Calculated properties

[r²SCAN+rVV10] GaN(0001), with OH on three in four of the top Ga atoms and H2O on the rest, band of the O-H stretch of hydrogen-bonded OH2 bonded to Ga (the 2nd highest in wavenumber of 5 such; one mode per cell), 1.0 nm² cell (remark: the slab has an unscreened polarization field; rough for a hydrogen-bonded group): band position with Morse anharmonic correction = 2672 cm⁻¹
[r²SCAN+rVV10] β-Si3N4(0001) covered with NH2 (6.0 nm⁻²) and NH (6.0 nm⁻²), band of the N-H stretch of weakly hydrogen-bonded NH bonded to two Si (9 modes per cell), simulation cell of 1.5 nm² (remark: such values missed their lab check in r2SCAN+rVV10; rough for a hydrogen-bonded group): band position with Morse anharmonic correction = 3221 cm⁻¹
[r²SCAN+rVV10] α-cristobalite SiO2(101) with 4.9 single silanols per nm², band of the O-H stretch of weakly hydrogen-bonded OH bonded to Si (the higher in wavenumber of 2 such; one mode per cell) at the reacting site before the step O-HfCl3* + NH3 → O-HfCl2(NH2)* + HCl (earlier: HfCl4 binds at O-H and loses Cl as HCl), 1.6 nm² cell (remark: such values missed their lab check in r2SCAN+rVV10; rough for a hydrogen-bonded group): band position with Morse anharmonic correction = 3591 cm⁻¹
[r²SCAN+rVV10] hydroxylated monoclinic HfO2(-111) slab carrying 2.3 bridging and 2.3 terminal OH groups per square nanometer, band of the O-H stretch of hydrogen-bonded OH bonded to two Hf (one mode per cell) at the reacting site before the step O-H* + O-HfCl3* → (O)2HfCl2* + HCl (earlier: HfCl4 binds at O-H and loses Cl as HCl), simulation cell of 1.3 nm² (remark: such values missed their lab check in r2SCAN+rVV10; rough for a hydrogen-bonded group): band position with Morse anharmonic correction = 2746 cm⁻¹
[r²SCAN+rVV10] hydroxyl-terminated α-Al2O3(0001) (15.3 μ-OH/nm²), band of the O-H stretch of weakly hydrogen-bonded OH bonded to two Al (3 modes per cell) at the reacting site after the step O-H* + MoCl5 → O-MoCl4* + HCl, simulation cell of 1.4 nm² (remark: such values missed their lab check in r2SCAN+rVV10; the product may have lower forms; rough for a hydrogen-bonded group): band position with Morse anharmonic correction = 3522 cm⁻¹
[r²SCAN+rVV10] amorphous Si2N2O surface terminated with 1.7 NH2, 3.4 OH and 3.4 NH groups per nm², band of the O-H stretch of hydrogen-bonded OH bonded to Si (the higher in wavenumber of 2 such; one mode per cell), simulation cell of 1.2 nm² (remark: such values missed their lab check in r2SCAN+rVV10; one small patch, and a learned potential made the glass; rough for a hydrogen-bonded group): band position with Morse anharmonic correction = 3447 cm⁻¹